Simulation summary

With r2SCAN, we obtain for the asymmetric 43.2° grain boundary (5 -8 4)/(-10 -2 1) (Σ35) in L12 Al3Lu a site-to-nucleus distance of the largest interstitial site of 2.50 Å.
With HSE06, we obtain for a Ge–Ge defect pair (Ge_Si–Ge_Si) in α-quartz O₂Si [P3₂21, #154] (charge -1, spin 1/2, about C1 symmetry, nucleus: O with 1 Si at 1.60 Å and 1 Ge at 1.75 Å, 3.31 Å from the atom with the most spin) (remark: this charge is never the stable one) a smallest-magnitude principal value of the ¹⁷O hyperfine tensor of -39.2 MHz, a ¹⁷O principal hyperfine coupling constant (middle by magnitude) of -39.6 MHz, a ¹⁷O HFC principal value A_ii (greatest in magnitude) of -45.5 MHz and a core spin-polarisation contribution to A_iso(¹⁷O) of 0.41 MHz.